Simulation summary

Task: estimate the G₀W₀@r2SCAN result for Ag2Au4Bi (#63) (start: r²SCAN).
Answer: G0W0 electron lifetime at 2 eV 9.8 fs, electron λ_inel (2 eV, G₀W₀) 8.7 nm, τ_h at 2 eV (G₀W₀) 15.6 fs, hot-hole inelastic mean free path λ_h at 2 eV from one-shot GW 7.1 nm and electron λ_inel (5 eV, G₀W₀) 2.3 nm

Q: What does G₀W₀@r2SCAN give for Ag3Cd2In (P2/c) (start: r²SCAN)?
A: The G0W0 electron lifetime at 2 eV is 17.3 fs, the electron λ_inel (2 eV, G₀W₀) is 17.6 nm, the τ_h at 2 eV (G₀W₀) is 13.3 fs, the hot-hole inelastic mean free path λ_h at 2 eV from one-shot GW is 14.8 nm and the electron λ_inel (5 eV, G₀W₀) is 4.2 nm.

Task: estimate the G₀W₀@r2SCAN result for InBi (#129) (start: r²SCAN).
Answer: G0W0 electron lifetime at 2 eV 18.0 fs, electron λ_inel (2 eV, G₀W₀) 18.2 nm, τ_h at 2 eV (G₀W₀) 6.3 fs, hot-hole inelastic mean free path λ_h at 2 eV from one-shot GW 5.4 nm and electron λ_inel (5 eV, G₀W₀) 2.5 nm

Q: What does G₀W₀@r2SCAN give for PtGe4 (#68)?
A: The G0W0 electron lifetime at 2 eV is 14.4 fs, the electron λ_inel (2 eV, G₀W₀) is 9.7 nm, the electron λ_inel (5 eV, G₀W₀) is 2.1 nm, the τ_h at 2 eV (G₀W₀) is 13.0 fs and the hot-hole inelastic mean free path λ_h at 2 eV from one-shot GW is 8.3 nm.

Q: What does G₀W₀@r2SCAN give for Y3S4 (#221)?
A: The G0W0 electron lifetime at 2 eV is 4.9 fs, the electron λ_inel (2 eV, G₀W₀) is 3.5 nm, the electron λ_inel (5 eV, G₀W₀) is 0.9 nm, the τ_h at 2 eV (G₀W₀) is 15.7 fs and the hot-hole inelastic mean free path λ_h at 2 eV from one-shot GW is 4.9 nm.

Q: What does G₀W₀@r2SCAN give for SnSb5Te4 (I4/mmm) (start: r²SCAN)?
A: The G0W0 electron lifetime at 2 eV is 7.0 fs, the electron λ_inel (2 eV, G₀W₀) is 8.8 nm, the τ_h at 2 eV (G₀W₀) is 10.4 fs, the hot-hole inelastic mean free path λ_h at 2 eV from one-shot GW is 9.2 nm and the electron λ_inel (5 eV, G₀W₀) is 2.1 nm.

Task: estimate the G₀W₀@r2SCAN result for ZnGaAl2 (#160).
Answer: G0W0 electron lifetime at 2 eV 14.6 fs, electron λ_inel (2 eV, G₀W₀) 17.5 nm, electron λ_inel (5 eV, G₀W₀) 3.9 nm, τ_h at 2 eV (G₀W₀) 14.3 fs and hot-hole inelastic mean free path λ_h at 2 eV from one-shot GW 16.3 nm

Task: estimate the G₀W₀@r2SCAN result for Au2Be3 (#63) (start: r²SCAN).
Answer: G0W0 electron lifetime at 2 eV 11.4 fs, electron λ_inel (2 eV, G₀W₀) 8.7 nm, τ_h at 2 eV (G₀W₀) 10.2 fs, hot-hole inelastic mean free path λ_h at 2 eV from one-shot GW 9.2 nm and electron λ_inel (5 eV, G₀W₀) 2.8 nm

Task: estimate the G₀W₀@r2SCAN result for Fe2Co (#139) (start: r²SCAN).
Answer: G0W0 electron lifetime at 2 eV 5.9 fs, electron λ_inel (2 eV, G₀W₀) 1.6 nm, τ_h at 2 eV (G₀W₀) 12.5 fs, hot-hole inelastic mean free path λ_h at 2 eV from one-shot GW 2.6 nm, electron λ_inel (5 eV, G₀W₀) 1.2 nm and λ_maj/λ_min for electrons at 2 eV (G0W0) 16.8

Task: estimate the G₀W₀@r2SCAN result for CuCd (Pm-3m).
Answer: G0W0 electron lifetime at 2 eV 24.6 fs, electron λ_inel (2 eV, G₀W₀) 26.1 nm, electron λ_inel (5 eV, G₀W₀) 6.3 nm, τ_h at 2 eV (G₀W₀) 17.8 fs and hot-hole inelastic mean free path λ_h at 2 eV from one-shot GW 12.8 nm

Q: What does G₀W₀@r2SCAN give for LuTe3 (Cmcm) (start: r²SCAN)?
A: The G0W0 electron lifetime at 2 eV is 14.4 fs, the electron λ_inel (2 eV, G₀W₀) is 11.4 nm, the τ_h at 2 eV (G₀W₀) is 7.6 fs, the hot-hole inelastic mean free path λ_h at 2 eV from one-shot GW is 3.5 nm and the electron λ_inel (5 eV, G₀W₀) is 2.1 nm.

Q: What does G₀W₀@r2SCAN give for In4Ga3Al (#139) (start: r²SCAN)?
A: The G0W0 electron lifetime at 2 eV is 13.7 fs, the electron λ_inel (2 eV, G₀W₀) is 20.4 nm, the τ_h at 2 eV (G₀W₀) is 10.8 fs, the hot-hole inelastic mean free path λ_h at 2 eV from one-shot GW is 15.1 nm and the electron λ_inel (5 eV, G₀W₀) is 3.6 nm.

Task: estimate the G₀W₀@r2SCAN result for PdTe4 (#53).
Answer: G0W0 electron lifetime at 2 eV 4.8 fs, electron λ_inel (2 eV, G₀W₀) 2.2 nm, electron λ_inel (5 eV, G₀W₀) 1.8 nm, τ_h at 2 eV (G₀W₀) 4.6 fs and hot-hole inelastic mean free path λ_h at 2 eV from one-shot GW 1.8 nm

Task: estimate the G₀W₀@r2SCAN result for Li2In3Sn3 (#44) (start: r²SCAN).
Answer: G0W0 electron lifetime at 2 eV 12.2 fs, electron λ_inel (2 eV, G₀W₀) 7.1 nm, τ_h at 2 eV (G₀W₀) 3.5 fs, hot-hole inelastic mean free path λ_h at 2 eV from one-shot GW 2.1 nm and electron λ_inel (5 eV, G₀W₀) 2.2 nm

Q: What does G₀W₀@r2SCAN give for Cu2In3Al (#115)?
A: The G0W0 electron lifetime at 2 eV is 16.5 fs, the electron λ_inel (2 eV, G₀W₀) is 20.3 nm, the electron λ_inel (5 eV, G₀W₀) is 4.2 nm, the τ_h at 2 eV (G₀W₀) is 10.6 fs and the hot-hole inelastic mean free path λ_h at 2 eV from one-shot GW is 10.5 nm.

Q: What does G₀W₀@r2SCAN give for LuSe2S (#63) (start: r²SCAN)?
A: The G0W0 electron lifetime at 2 eV is 9.2 fs, the electron λ_inel (2 eV, G₀W₀) is 12.4 nm, the τ_h at 2 eV (G₀W₀) is 15.7 fs, the hot-hole inelastic mean free path λ_h at 2 eV from one-shot GW is 7.1 nm and the electron λ_inel (5 eV, G₀W₀) is 3.7 nm.

Task: estimate the G₀W₀@r2SCAN result for BiGeTe2 (R-3m).
Answer: G0W0 electron lifetime at 2 eV 4.7 fs, electron λ_inel (2 eV, G₀W₀) 4.6 nm, electron λ_inel (5 eV, G₀W₀) 2.1 nm, τ_h at 2 eV (G₀W₀) 15.3 fs and hot-hole inelastic mean free path λ_h at 2 eV from one-shot GW 13.1 nm

Q: What does G₀W₀@r2SCAN give for In2SnBi2 (#12)?
A: The G0W0 electron lifetime at 2 eV is 10.8 fs, the electron λ_inel (2 eV, G₀W₀) is 11.8 nm, the electron λ_inel (5 eV, G₀W₀) is 1.3 nm, the τ_h at 2 eV (G₀W₀) is 8.4 fs and the hot-hole inelastic mean free path λ_h at 2 eV from one-shot GW is 7.5 nm.

Task: estimate the G₀W₀@r2SCAN result for HfGe (#62) (start: r²SCAN).
Answer: G0W0 electron lifetime at 2 eV 12.5 fs, electron λ_inel (2 eV, G₀W₀) 6.3 nm, τ_h at 2 eV (G₀W₀) 12.1 fs, hot-hole inelastic mean free path λ_h at 2 eV from one-shot GW 4.4 nm and electron λ_inel (5 eV, G₀W₀) 0.8 nm

Q: What does G₀W₀@r2SCAN give for Ti3HgCd (I4mm) (start: r²SCAN)?
A: The G0W0 electron lifetime at 2 eV is 3.3 fs, the electron λ_inel (2 eV, G₀W₀) is 0.7 nm, the τ_h at 2 eV (G₀W₀) is 3.3 fs, the hot-hole inelastic mean free path λ_h at 2 eV from one-shot GW is 1.1 nm and the electron λ_inel (5 eV, G₀W₀) is 0.6 nm.

Q: What does G₀W₀@r2SCAN give for Ir4GeSi3 (#6) (start: r²SCAN)?
A: The G0W0 electron lifetime at 2 eV is 10.0 fs, the electron λ_inel (2 eV, G₀W₀) is 4.9 nm, the τ_h at 2 eV (G₀W₀) is 4.3 fs, the hot-hole inelastic mean free path λ_h at 2 eV from one-shot GW is 1.2 nm and the electron λ_inel (5 eV, G₀W₀) is 2.0 nm.

Task: estimate the G₀W₀@r2SCAN result for NbO-type WN.
Answer: G0W0 electron lifetime at 2 eV 12.0 fs, electron λ_inel (2 eV, G₀W₀) 6.0 nm, electron λ_inel (5 eV, G₀W₀) 1.2 nm, τ_h at 2 eV (G₀W₀) 15.3 fs and hot-hole inelastic mean free path λ_h at 2 eV from one-shot GW 6.0 nm

Q: What does G₀W₀@r2SCAN give for WGe2 (#139)?
A: The G0W0 electron lifetime at 2 eV is 16.3 fs, the electron λ_inel (2 eV, G₀W₀) is 10.0 nm, the electron λ_inel (5 eV, G₀W₀) is 2.5 nm, the τ_h at 2 eV (G₀W₀) is 15.9 fs and the hot-hole inelastic mean free path λ_h at 2 eV from one-shot GW is 6.3 nm.

Task: estimate the G₀W₀@r2SCAN result for AuSn2 (#164).
Answer: G0W0 electron lifetime at 2 eV 10.2 fs, electron λ_inel (2 eV, G₀W₀) 13.8 nm, electron λ_inel (5 eV, G₀W₀) 3.3 nm, τ_h at 2 eV (G₀W₀) 8.2 fs and hot-hole inelastic mean free path λ_h at 2 eV from one-shot GW 10.3 nm

Task: estimate the G₀W₀@r2SCAN result for CuAu2Zn3 (#123).
Answer: G0W0 electron lifetime at 2 eV 23.8 fs, electron λ_inel (2 eV, G₀W₀) 24.9 nm, electron λ_inel (5 eV, G₀W₀) 5.3 nm, τ_h at 2 eV (G₀W₀) 15.9 fs and hot-hole inelastic mean free path λ_h at 2 eV from one-shot GW 12.3 nm

Task: estimate the G₀W₀@r2SCAN result for Ni2Te (P63/mmc).
Answer: G0W0 electron lifetime at 2 eV 5.4 fs, electron λ_inel (2 eV, G₀W₀) 3.9 nm, electron λ_inel (5 eV, G₀W₀) 1.7 nm, τ_h at 2 eV (G₀W₀) 2.2 fs and hot-hole inelastic mean free path λ_h at 2 eV from one-shot GW 0.3 nm

Q: What does G₀W₀@r2SCAN give for Li4RuBe12Al12 (I-43m) (start: r²SCAN)?
A: The G0W0 electron lifetime at 2 eV is 12.4 fs, the electron λ_inel (2 eV, G₀W₀) is 4.3 nm, the τ_h at 2 eV (G₀W₀) is 8.7 fs, the hot-hole inelastic mean free path λ_h at 2 eV from one-shot GW is 3.1 nm and the electron λ_inel (5 eV, G₀W₀) is 1.1 nm.

Q: What does G₀W₀@r2SCAN give for Ti2Ta (#139) (start: r²SCAN)?
A: The G0W0 electron lifetime at 2 eV is 3.3 fs, the electron λ_inel (2 eV, G₀W₀) is 1.7 nm, the τ_h at 2 eV (G₀W₀) is 2.3 fs, the hot-hole inelastic mean free path λ_h at 2 eV from one-shot GW is 0.9 nm and the electron λ_inel (5 eV, G₀W₀) is 0.4 nm.

Task: estimate the G₀W₀@r2SCAN result for Cu3Au2 (I4/mmm).
Answer: G0W0 electron lifetime at 2 eV 16.3 fs, electron λ_inel (2 eV, G₀W₀) 22.8 nm, electron λ_inel (5 eV, G₀W₀) 3.5 nm, τ_h at 2 eV (G₀W₀) 26.9 fs and hot-hole inelastic mean free path λ_h at 2 eV from one-shot GW 3.7 nm

Task: estimate the G₀W₀@r2SCAN result for ZrTa2S6 (#162) (start: r²SCAN).
Answer: G0W0 electron lifetime at 2 eV 1.8 fs, electron λ_inel (2 eV, G₀W₀) 0.5 nm, τ_h at 2 eV (G₀W₀) 8.4 fs, hot-hole inelastic mean free path λ_h at 2 eV from one-shot GW 3.3 nm and electron λ_inel (5 eV, G₀W₀) 0.7 nm

Task: estimate the G₀W₀@r2SCAN result for Hf2Te3 (#160) (start: r²SCAN).
Answer: G0W0 electron lifetime at 2 eV 3.3 fs, electron λ_inel (2 eV, G₀W₀) 0.9 nm, τ_h at 2 eV (G₀W₀) 13.5 fs, hot-hole inelastic mean free path λ_h at 2 eV from one-shot GW 5.5 nm and electron λ_inel (5 eV, G₀W₀) 0.8 nm

Q: What does G₀W₀@r2SCAN give for BiTe2 (P-3m1)?
A: The G0W0 electron lifetime at 2 eV is 11.6 fs, the electron λ_inel (2 eV, G₀W₀) is 12.1 nm, the electron λ_inel (5 eV, G₀W₀) is 2.8 nm, the τ_h at 2 eV (G₀W₀) is 4.2 fs and the hot-hole inelastic mean free path λ_h at 2 eV from one-shot GW is 4.8 nm.